crystal & symmetry & system & theory & remark & V/N [Å³/atom] \\
\hline
tetragonal lanthanum iridium tin silicide LaIr2SnSi & I4mm & - & PET-OMat-S (machine-learned potential) & - & 20.0 \\
rhombohedral cesium thallium fluoride Cs3TlF4 & R3m & - & PBEsol & - & 25.7 \\
orthorhombic intermetallic V6WFe & Amm2 & - & PET-OMat-S (machine-learned potential) & - & 13.3 \\
rhombohedral NaRb2Ag3BiSb & R3m & - & r²SCAN & - & 34.5 \\
rhombohedral manganese cobalt gallium sulfide Mn2Co3GaS8 & R-3m & - & MACE-MPA-0 (machine-learned potential) & not the ground state & 16.5 \\
MgHg3Se3Te & P3m1 & - & r²SCAN & - & 30.3 \\
InAlBAs3 & P3m1 & P3m1 order with 33% unlike pairs & r²SCAN & - & 21.6 \\
Mn4Ni5 & I4/mmm & +3% biaxial strain in the (001) plane & CHGNet 0.3.0 (machine-learned potential) & not the ground state & 12.1 \\